Q: What does r2SCAN give for the (010) surface plane of Fe-Pt-Al compound Fe₂Pt₃Al (Cmmm) (d_slab = 11.7 Å)?
A: The electronic DOS in a window of about ±0.2 eV centered on the Fermi energy is 0.469 states/eV per atom, the spin polarisation near the Fermi level is -36.22 % and the maximum site-projected spin moment is 3.312 μB.

Q: What does HSE06 give for a (10-10)-oriented film of Sr-Ag-Sn compound Sr₂Ag₆Sn (around 10 Å in thickness, indices relative to the ordered structure's axes, outermost Ag exchanged for Au)?
A: The workfunction is 2.94 eV.

Q: What does HISS+SOC give for the (010) surface plane of Au₃Sb₂ (gold antimonide) (Pbam) (d_slab = 4.2 Å) (remark: doubtful)?
A: The workfunction is 4.93 eV.

Task: estimate the HSE06 result for Ti substituting for Mo in Mo3Te4 (R-3) (1 in 12) (remark: doubtful: it includes the strain energy of another functional's geometry).
Answer: substitutional energy -0.79 eV

Q: What does HSE06 give for an isolated sheet of AuTlBr₄ (gold thallium bromide) (C2/m) (2 monolayers)?
A: The EA is 5.58 eV.

Q: What does HSE12s give for Ti₂BN(100) (Cmcm) (d_slab = 6.2 Å)?
A: The calculated electronic band gap is 0.00 eV.

Q: What does HSE06 give for a neutral ruthenium-on-aluminum antisite defect (13-fold site) in Ru-Ga-Al compound RuGa₂Al₆ (P31m) (27-site supercell, all Δμ = 0 relative to the elemental phases) (remark: doubtful: it includes the strain energy of another functional's geometry)?
A: The ΔEf is -0.35 eV.

Q: What does r²SCAN+D4 give for orthorhombic silicon diarsenide?
A: The calculated lowest direct bandgap is 1.409 eV.

Task: estimate the SCAN result for copper substituting for aluminum (site 2 of 2) in rhombohedral tetraaluminium tricarbide (1 of 16 replaced) (remark: doubtful: the moment doesn't fit the electron count, so bands are partly filled on this k-mesh).
Answer: net spin magnetization integrated over the cell 0.776 μB and maximum site-projected spin moment 0.163 μB

Task: estimate the MS1 result for the (100) surface of AgSbS2 (P2/c) (9.8 Å film).
Answer: EA 3.97 eV

Q: What does r2SCAN give for the (010) surface of Fr2N2Br (C2/m) (5.0 Å film)?
A: The electronic DOS in a window of about ±0.2 eV centered on the Fermi energy is 0.877 states/eV per atom.

Task: estimate the HSE12 result for NaCl-type yttrium monoantimonide(001) (d_slab = 12.2 Å).
Answer: workfunction 4.03 eV

Q: What does HSE06 give for the (101) surface of Rb2OsCl4Br2 (I4/mmm) (11.6 Å film)?
A: The calculated electronic band gap is 1.33 eV.

Task: estimate the r2SCAN result for PuOF (P4/nmm) (remark: doubtful).
Answer: electronic DOS in a window of about ±0.4 eV centered on the Fermi energy 0.719 states/eV per atom and spin polarisation near the Fermi level 100 %

Task: estimate the PET-OMat-S+D3(BJ) (machine-learned potential) result for HgPtCl6 (C2/m).
Answer: average volume per atom 24.9 Å^3/atom

Q: What does r2SCAN give for the (010) surface plane of Ba₂MgAl₂As₄ (barium magnesium aluminum arsenide) (C2/m) (d_slab = 8.1 Å)?
A: The average distance from each atom to its closest neighbor is 2.596 angstrom, the geometric slab thickness excluding atomic radii is 6.314 angstrom and the minimum distance between any two atoms is 2.284 angstrom.

Task: estimate the LDA result for an isolated sheet of SiSb₂Te₄ (R-3m) (2 monolayers).
Answer: EA 4.38 eV

Task: estimate the r²SCAN+rVV10 result for Y₄Hf₂ZrO₁₂ (yttrium hafnium zirconium oxide) (P1) (remark: doubtful).
Answer: harmonic mean of the directional hole effective masses 2.009 mₑ

Task: estimate the HSE06 result for ordered GeS₀.₁₂₅Se₀.₈₇₅ (Pm).
Answer: calculated largest energy gap near the Fermi level 1.410 eV and calculated energy gap between occupied and unoccupied states 1.410 eV

Task: estimate the HSE06 result for the (11-20) surface of YNiAl4Ge2 (R-3m) (10.2 Å film).
Answer: electronic DOS in a window of about ±0.2 eV centered on the Fermi energy 0.186 states/eV per atom

Q: What does HSE06 give for tin substituting for silicon in Lu₂GeSiO₇ (Cm) (1 of 4 replaced)?
A: The calculated largest energy gap near the Fermi level is 5.684 eV and the calculated energy gap between occupied and unoccupied states is 5.684 eV.

Task: estimate the HSE06 result for Sn substituting for Mn (next to 3 F and 3 S) in LiMn3S4F2 (P-3m1) (1 in 9).
Answer: electronic DOS in a window of about ±0.4 eV centered on the Fermi energy 0.129 states/eV per atom, spin polarisation near the Fermi level 99.97 %, net spin magnetization integrated over the cell 33 μB and maximum site-projected spin moment 4.464 μB

Task: estimate the DD-RSH-CAM result for indium substituting for aluminum in Sc₂GaAlN₄ (scandium gallium aluminum nitride) (I-4) (1 of 4 replaced).
Answer: calculated largest energy gap near the Fermi level 4.580 eV and calculated energy gap between occupied and unoccupied states 4.580 eV

Task: estimate the AM05 result for a neutral germanium-on-tin antisite defect (next to 1 Ge and 3 Sn) in Sn₃GeSi₂ (Cm) (36-site supercell, all Δμ = 0 relative to the elemental phases) (remark: doubtful: it includes the strain energy of another functional's geometry).
Answer: ΔEf -0.02 eV